1. corundum (aluminium oxide), N–N complex (N_O–N_O), charge 0, C1 symmetry, local vibrational mode: the only one, shared by the defect's N and N: RPBE at r²SCAN's lattice (remark: its lab check passed, but had no case like this; may lie within the host's longitudinal optical band) harmonic wavenumber 898 cm-1
2. a-InGaZnO₄ at a low density of 4.75 g/cm³, Ga atom (bonded to 4 O; 3.63 Å from the defect) at an O vacancy (charge +2; the missing O was bonded to 2 In and 1 Ga; nearest metals Ga at 1.7 Å, In at 2.5 Å, In at 2.7 Å, Zn at 3.1 Å and In at 3.4 Å): LAK on r²SCAN geometries (remark: such values missed their lab check; a learned potential made the glass) quadrupole coupling C_Q of ⁷¹Ga -28.3 MHz
3. amorphous oxide with a metal composition of In:Ga:Zn = 2:2:1, Zn atom (bonded to 4 O; 3.10 Å from the defect) at interstitial H (charge +1; as a hydroxyl; nearest metals In at 2.3 Å, In at 2.6 Å, In at 2.7 Å, In at 2.7 Å and Ga at 3.0 Å): r2SCAN (remark: not checked against measurements; a learned potential made the glass; includes a lasting rearrangement of the glass; without the cell's charged background, about 0.2 eV higher per unit of positive charge; with the core hole its sign may differ) initial-state Zn 1s binding-energy shift (relative to its element's mean in the defect-free film) -0.02 eV, initial-state Zn 1s binding-energy shift (relative to the same atom without the defect) -0.01 eV
4. an antiparallel bilayer of CdI2-type PbCl2 on InSe in AbbA BaC stacking, sites lettered from the bottom, anions in capitals, strained to a common lattice: rev-vdW-DF2 (remark: not checked against measurements; sensitive to the choice of valence shells) interlayer spacing between the facing atomic planes 2.978 Å
5. HI adsorbed on the Al-terminated Al₃Ti(110) surface: r²SCAN+rVV10//rev-vdW-DF2 (remark: the same calculation in rev-vdW-DF2 missed its lab check; some starts fell apart, so it may be short-lived) adsorption energy (negative if bound) -0.28 eV
6. single Co atom on freestanding graphene with a divacancy whose 4 edge carbons each bind a single H: HSE06+rVV10 on r²SCAN+rVV10 geometries (remark: not checked against measurements; a trap on the path costs more to leave; assumes that the spin changes freely) barrier to pass through the sheet from where it lands 1.36 eV
7. fivefold-coordinated site on ScF₃(100), ligand transfer F* + Si(CH3)4 → CH3* + SiF(CH3)3, which hands CH3 to a top Sc atom (originally bonded to 5 F), 1.62 nm² cell: HSE06-D3(BJ)//r²SCAN+rVV10 (remark: not checked against measurements; the product has a lower form) reaction energy (from the separated reactants to the separated products) 1.61 eV, desorption energy of the gaseous product 1.50 eV
8. Br-Ge(100) surface (2×1, 1 Br on each dimer atom), etch step (*Ge)2(*GeBr)GeBr + Br2(g) → (*Ge)2GeBr2 + *GeBr2 (Br2 breaking the Ge-Ge dimer bond), 1.28 nm² cell: transition-state theory on HSE06-D3(BJ)//r²SCAN+rVV10 (remark: r2SCAN+rVV10 missed its lab check on barriers; a lower path may exist) log10 of the rate of crossing the barrier in s⁻¹ (from the gas at 1 Torr, per free site, 25 °C) -4.5, log10 of the rate of crossing the barrier in s⁻¹ (from the gas at 1 Torr, per free site, 250 °C) -1.7, log10 of the rate of crossing the barrier in s⁻¹ (from the gas at 1 Torr, per free site, 600 °C) 0.0, log10 of the rate constant of crossing the barrier in s⁻¹ (from the adsorbed state, 25 °C) 1.5, log10 of the rate constant of crossing the barrier in s⁻¹ (from the adsorbed state, 250 °C) 6.1, log10 of the rate constant of crossing the barrier in s⁻¹ (from the adsorbed state, 600 °C) 8.5
9. single Pt adatom on Ru(0001), with a quarter layer of O in hcp hollows (2×2), unreacted with the surface: PBEsol (remark: the same calculation in r2SCAN+rVV10 missed its lab check; the program warned about an electronic state) binding energy against the free atom (positive if bound) 5.14 eV
10. cubic cadmium(II) telluride (CdTe) in No. 216, In_Cd at the (111) intrinsic stacking fault, charge +1: r2SCAN (remark: not checked against measurements) segregation energy (on the site nearest the fault plane, negative if bound, from the side of the polar fault on which the guest's energy is lower) 0.006 eV, segregation energy (on the lowest site near the fault, negative if bound, from the side of the polar fault on which the guest's energy is lower) 0.001 eV
11. 4-layer stack of H-MoTe2 in AbA BcB CaC AbA stacking, sites lettered from the bottom, anions in capitals: rev-vdW-DF2 (remark: not checked against measurements) valence band maximum relative to the vacuum above -5.063 eV, conduction band minimum relative to the vacuum above -4.248 eV
12. gas-phase reaction GaMe2(NMe2) → GaMe(NMe2) + Me: PBE0-D3(BJ) Ga-C distance to the leaving ligand in the reactant 1.957 Å, total Wiberg-Mayer bond order to the leaving ligand 0.89, relaxed force constant of the bond that breaks 234 N/m, Bader charge on the leaving ligand in the reactant -0.42 e, electronic dissociation energy to unrelaxed fragments 363 kJ/mol
13. polar orthorhombic (Pca21) ZrO2 with Y on 6.25% of the cation sites, Sc on 6.25% of the cation sites and compensating vacancies on 3.12% of the O sites, stress-free, one quasi-random Zr28Y2Sc2O62 cell, lowest unconstrained path found for polarization reversal in 32 formula units: LDA (remark: not checked against measurements; a more distorted form of the stress-free polar phase is lower) switching barrier 18.3 meV per formula unit
14. clean (010) face of orthorhombic NiSi (Pnma, shortest axis b), Cl atom (bonded to Si of the surface; one of 3 alike) of reacted InCl3 (split into In (on Ni) and 3 × Cl (on Si)), coverage 0.89 per nm²: PBEsol ΔSCF on r²SCAN+rVV10 geometries (remark: its lab check passed, but had no case like this; the thin slab distorts; the surface is metastable, as it has a lower form; other products may be lower) core-level Cl 2p3/2 binding energy (from the Fermi level, calibrated to one measured line) 198.88 eV
15. clean Co(0001), ordered monolayer of the phosphonic acid C11H25O3P (R-PO(OH)2 → RPO3H* + ½ H2, R = undecyl), 3.17 molecules per nm², 1 per cell: BEEF-vdW on rev-vdW-DF2 geometries (remark: not checked against measurements) reaction energy per molecule (from the uncoated surface and the gas, negative if favourable) -1.84 eV, work function of the uncoated surface 5.13 eV
16. breaking of the Si-O bond of Si(OH)₂-O by HF under aqueous conditions in strained SiO₂ modeled as the cyclic cluster Si(OH)₂O(SiH₂O), 3 further explicit waters, etchant at 1 mol/L, associative path: PBE0-D3(BJ)/SMD//B3LYP-D4 (remark: this method missed its lab check; in ωB97M-V/SMD it lies below a neighboring minimum, so is no barrier from that side) Gibbs energy of the second transition state relative to the separated reactants (Si-O breaks and H transfer, 25 °C) -28.0 kJ/mol